Computed values

Al₂GaNb₃N₈ (No. 6) by SevenNet-l3i5 (machine-learned potential) -> bulk elastic modulus 136 GPa
ordered Ge₂.₅Sn₀.₅N₄ (No. 6), neutral Ge monovacancy (V_Ge) (site 1 of 5), 28-atom cell by DFT-HSE06 (remark: doubtful) -> calculated maximum gap around the Fermi energy 0.651 eV
CuFeCl₄ (No. 12), nanosheet, 2 layers by rev-vdW-DF2 -> electronic DOS in a window of about ±0.2 eV centered on the Fermi energy 0.610 states/eV per atom, spin polarization around the Fermi energy -94.84 %, highest spin moment of any atom 3.666 μB
InSc₅N₅Sb (No. 156) by DFT-PBE (remark: doubtful) -> electronic DOS in a window of about ±0.4 eV centered on the Fermi energy 0.192 states/eV per atom